Crystal	System	Method	Remark	IR band intensity per simulation cell (electric field along the surface normal) [km/mol]
low-cristobalite SiO2(101) (single-silanol coverage: 4.9 nm⁻²)	band of the Si-O stretch of OH bonded to Si (mixed with the motion of the slab's own bonds; 5 modes per cell) at the reacting site after the step O-SiMe3* + Al2Me6 → O-Al2Me5* + SiMe4 (earlier: SiMe3(NMe2) binds at O-H and loses NMe2 as HNMe2), 1.6 nm² surface cell	GGA-PBEsol	not checked against measurements; the product may have lower forms	140